Ge1 O1 Sc1(100) surface (P4/nmm, no. 129), 5.5 Å film | PBEsol (remark: doubtful) | DOS within ~0.2 eV of EF: 0.269 states/eV per atom
La2 Pd6 Sn1(101̄1) surface (P3̄m1, no. 164), 11.6 Å film | r2SCAN | DOS within ~0.2 eV of EF: 0.521 states/eV per atom
FeCo2B, (010) film, about 10 Å thick | PBEsol | DOS within ~0.2 eV of EF: 1.027 states/eV per atom | DOS spin polarization near EF: -54.10 % | largest single-site spin moment (m_max): 2.287 Bohr magnetons
Cu1 Ga1 N2 Ti4 (P6̄m2, no. 187) | PBEsol | DOS within ~0.2 eV of EF: 0.601 states/eV per atom | Voigt–Reuss–Hill shear modulus: 66.86 GPa | aggregate Young's modulus Y (VRH): 177.3 GPa | elastic stiffness c11: 309.0 GPa | elastic stiffness c12: 95.13 GPa | elastic stiffness c13: 109.1 GPa
IrGe4 (Ccce), (001) surface, 8.5 Å film | r²SCAN+SOC | DOS within ~0.2 eV of EF: 0.450 states/eV per atom
Hf3TiP4 (P3m1), (11-20) surface, 5.4 Å film | rev-vdW-DF2 | DOS within ~0.2 eV of EF: 0.471 states/eV per atom
Cu1 Ni1 Ta1(112̄0) surface (P6̄m2, no. 187), 6.2 Å film | HSE06 (remark: doubtful: the k-mesh, or the interpolation on it, may be too coarse) | DOS within ~0.2 eV of EF: 0.577 states/eV per atom
C4 Ta3 Ti1 (R3̄m, no. 166) | HISS | DOS within ~0.2 eV of EF: 0.234 states/eV per atom
Br6 Cs2 W1(110) surface (Fm3̄m, no. 225), 11.2 Å film | mBEEF | DOS within ~0.2 eV of EF: 1.564 states/eV per atom
As1 Hf1 P1 Zr1(112̄0) surface (P6̄m2, no. 187), 7.4 Å film | PBEsol | DOS within ~0.2 eV of EF: 0.621 states/eV per atom
MgSc2Se (R-3m), (11-20) surface, 9.0 Å film | LDA | DOS within ~0.2 eV of EF: 0.972 states/eV per atom
NiAl5, (110) film, about 8 Å thick, with Co for the outermost Al | MS-B86bl | DOS within ~0.2 eV of EF: 0.556 states/eV per atom | DOS spin polarization near EF: -18.86 % | largest single-site spin moment (m_max): 1.727 Bohr magnetons